Calculated properties

Calculations on the formation of N2* and O* from N2O* on the Ir(111) slab with EtCp preadsorbed at a surface density of 1.9 nm⁻² (1.61 nm² cell) with optB88-vdW//rev-vdW-DF2 (remark: not checked against measurements) yield a reaction energy (each species adsorbed separately) of -1.99 eV. With optB88-vdW//rev-vdW-DF2, we obtain for CH2CHCH* → CHCHCH* + H* on the Al-terminated NiAl(100) surface (remark: not checked against measurements) a reaction energy (each species adsorbed separately) of -0.67 eV. Calculations on the etch step *TaF2 + *F → TaF3(g) (the Ta is an adatom, and takes F from the terrace) on Ta(110) with 7.3 F per nm² on its terrace (1.23 nm² cell) with RPBE//r2SCAN+rVV10 (remark: not checked against measurements) yield a reaction energy (to the adsorbed products, before desorption) of 0.59 eV and a reaction energy (to the adsorbed product in its lowest form found) of 0.11 eV. With r2SCAN+rVV10, we obtain for the reaction Si-N + CH3OH → Si-OCH3 + H-N of one molecule with one Si-N bond in a-SiBCN (8 at.% H, Si28B24N54C8H10 supercell) (mean over 3 typical bonds) (remark: this method missed its lab check on reaction energies; the glass is a bond-switching model; this glass's gap and easiest reactions may be those of defects; many such bonds gave no path; at some sites the attacked bond doesn't fully break) a reaction energy (from the free gas and the empty glass, negative if favourable) of 1.62 eV. With ωB97M-V//r2SCAN+rVV10, we obtain for the etch step (*O)3Si(OH) + HF(g) + NH3(g) → (*O)3SiF + H2O(g) + NH3(g) (HF replacing OH, with NH3 as the proton's relay) on α-cristobalite SiO2(101) with 4.9 single silanols per nm² (1.63 nm² cell) (remark: not checked against measurements) a reaction energy (from the separated reactants to the separated products) of -0.32 eV, a reaction energy (from the separated reactants to the adsorbed products, before desorption) of -1.26 eV and a desorption energy of both gaseous products of 0.95 eV. Calculations on the reaction GeH3SiH3(g) → GeH3* + SiH3* (dissociative adsorption) at two bonded surface atoms (bare Ge and bare Ge) on otherwise H-covered Ge(110) (1.36 nm² cell) with HSE06-D3(BJ)//r2SCAN+rVV10 with a ωB97M-V cluster correction (remark: not checked against measurements; other bonds change too; the product isn't quite the equation's) yield a reaction energy (from the separated reactants to the product) of -0.69 eV. With RPBE//rev-vdW-DF2, we obtain for the reaction Rh(EtCp)* → Rh* + (EtCp)* on Rh(100) (remark: this method puts whole depositions too far uphill) a reaction energy (each species adsorbed separately) of 0.20 eV. Calculations on the cleavage of CH2NH2* into CH2NH* and H* on the Al/Cu-terminated (101) surface of θ-phase CuAl2 with rev-vdW-DF2 (remark: not checked against measurements) yield a reaction energy (each species adsorbed separately) of -0.06 eV. Calculations on the reaction SiH3CH3* → CH3* + SiH3* on Ni/Si-terminated NiSi(111) precovered with 1.9 Me-amd per nm² (1.54 nm² cell, Me-amd: N,N'-dimethylacetamidinate) with r2SCAN+rVV10//rev-vdW-DF2 (remark: not checked against measurements; the layer rearranges into a higher form than its reference, and a lower one may exist; the search may have missed a lower arrangement of the layer) yield a reaction energy (each species adsorbed separately) of -0.61 eV. Calculations on the Al(CH3CH(CH2)CH3)2Cl* → Al(CH3CH(CH2)CH3)2* + Cl* step on η2-CuAl(001), Al/Cu-terminated, Miller indices for b < c < a with RPBE//rev-vdW-DF2 (remark: this method puts whole depositions too far uphill) yield a reaction energy (each species adsorbed separately) of 0.05 eV. With r2SCAN+rVV10//rev-vdW-DF2, we obtain for the reaction Ru(Me-amd)* + H* → Ru* + HMe-amd* on Al/Ru-terminated RuAl(110) (HMe-amd: N,N'-dimethylacetamidine, Me-amd: N,N'-dimethylacetamidinate) (remark: this method puts whole depositions too far uphill; the slab's lower magnetic state isn't used) a reaction energy (each species adsorbed separately) of 0.59 eV. With r2SCAN+rVV10//rev-vdW-DF2, we obtain for the Zr(C2H5)F3* + H* → ZrF3* + C2H6* step on Al-terminated ZrAl3(110) with the D0₂₃ structure (remark: this method puts whole depositions too far uphill) a reaction energy (each species adsorbed separately) of 0.48 eV. Calculations on the reaction Al(EtCp)Cl* → Al(EtCp)* + Cl* on Al-terminated Ni2Al3(10-11) with optB88-vdW//rev-vdW-DF2 (remark: this method puts whole depositions too far uphill) yield a reaction energy (each species adsorbed separately) of -0.20 eV. Calculations on the reaction Ta((CH3)3CN)(N(CH3)2)2(NH)* → Ta((CH3)3CN)(N(CH3)2)(NH)* + N(CH3)2* on N-terminated ε-TaN(10-11) with RPBE//rev-vdW-DF2 (remark: this method puts whole depositions too far uphill) yield a reaction energy (each species adsorbed separately) of -1.44 eV. Calculations on *SiCl2CH3 → *SiClCH3 + *Cl on the Co/Si-terminated CoSi2(110) facet with RPBE//rev-vdW-DF2 (remark: not checked against measurements) yield a reaction energy (each species adsorbed separately) of 0.03 eV. With RPBE//rev-vdW-DF2, we obtain for the splitting of surface-bound HCOOH into surface-bound HCOO and one H adatom on Mo(321) with C6H5C2H5 preadsorbed at an areal density of 1.2 nm⁻² (1.67 nm² cell, PhEt: ethylbenzene) (remark: not checked against measurements) a reaction energy (each species adsorbed separately) of -1.52 eV. With rev-vdW-DF2, we obtain for *Hf(NH)F2 → *Hf(NH)F + *F on the Hf/N-terminated HfN(100) facet (remark: this method puts whole depositions too far uphill) a reaction energy (each species adsorbed separately) of 0.07 eV. Calculations on the surface reaction W(CH3)6* + O* ⟶ W(CH2)(CH3)5* + OH* on the W(110) slab with r2SCAN+rVV10//rev-vdW-DF2 (remark: this method puts whole depositions too far uphill) yield a reaction energy (each species adsorbed separately) of -2.24 eV. With rev-vdW-DF2 on r2SCAN+rVV10 geometries, we obtain for the reaction Ge-Se + H2O → Ge-OH + H-Se of one molecule with one Ge-Se bond in amorphous GeSe2 (at one 2.36 Å bond picked as typical, with the attacked Ge bonded to 4 Se, and the leaving Se to 2 Ge at an angle of 95° to the bond) (remark: the same calculation in r2SCAN+rVV10 missed its lab check on reaction energies; a learned potential made the glass; other bonds change too) a reaction energy (from the free gas and the empty glass, negative if favourable) of 0.31 eV. With RPBE//r2SCAN+rVV10, we obtain for the etch step (*As)2(*AsBr)InBr → the surface without it + InBr(g) (InBr leaving; once the site has reacted with 1 Br2) on pristine In0.5Ga0.5As(110) surface (1.46 nm² cell) (remark: not checked against measurements; it's only for a move to another site; the alloy is an ordered stand-in) a reaction energy (to the adsorbed products, before desorption) of 0.84 eV. Calculations on the reaction Mo((CH3)3CNH2)((CH3)3CN)(NH)* → Mo((CH3)3CN)(NH)* + (CH3)3CNH2* on Mo/N-terminated β-Mo2N(001) with optB88-vdW//rev-vdW-DF2 (remark: this method puts whole depositions too far uphill; the program warned about an electronic state) yield a reaction energy (each species adsorbed separately) of -0.54 eV. With RPBE//rev-vdW-DF2, we obtain for the splitting of surface-bound SiHCl3 into surface-bound SiHCl2 and one chlorine adatom on the Si termination of C54-TiSi2(111) precovered with CH3CH(CH3)O at an areal density of 4.4 nm⁻² (1.36 nm² cell) (remark: not checked against measurements; the surface itself rearranges; the layer rearranges into a lower form than its reference; the layer rearranges into a higher form than its reference, and a lower one may exist; an adsorbed state may be short-lived; the layer has a lower arrangement that the search missed; the search may have missed a lower arrangement of the layer) a reaction energy (each species adsorbed separately) of 2.13 eV. With r2SCAN+rVV10, we obtain for the reaction Br* + H* → HBr(g) (recombinative desorption) at facing atoms of two dimer rows (Si-Br and Ge-H) on otherwise pristine Si(001)(2×1) (2.36 nm² cell) (remark: not checked against measurements; a state with two lone dangling bonds may have a lower, spin-polarized form) a reaction energy (to the separated products) of 2.37 eV. Calculations on the etch step HCl(g) → Cl (on 2 La) + H (on 1 OH) (HCl splitting its H-Cl bond, starting over La and O) on hydroxylated hexagonal La2O3(0001), with 10.0 OH per nm² (1.20 nm² cell) with HSE06-D3(BJ)//r2SCAN+rVV10 (remark: not checked against measurements; the surface has many forms, and lower ones may exist; the surface is metastable, as it has a lower form) yield a reaction energy (from the separated reactants to the product) of -1.63 eV.